1. aminated m-HfO2(001) surface with bridging NH2 and bridging OH coverages of 3.8 and 3.8 nm⁻², respectively, P atom (bonded to 3 H, and to Hf of the surface) of intact adsorbed PH3, coverage 0.95 per nm²: r²SCAN+rVV10 (remark: the surface is metastable, as it has a lower form) shortest bond length P-H 1.41 Å, longest bond length P-H 1.42 Å, bond length P-Hf (to the surface) 2.98 Å, height above the adsorbate-free surface's top heavy atom 1.4 Å